MgCrTi(PO₄)₃ [R3c]; r²SCAN+U shifted to the HSE06 gap; long-wavelength refractive index 1.77; ion-clamped dielectric constant 3.12; optical constant n at 589 nm 1.80; birefringence Δn at long wavelengths 0.021; birefringence (λ = 589 nm) 0.022; Abbe no. 30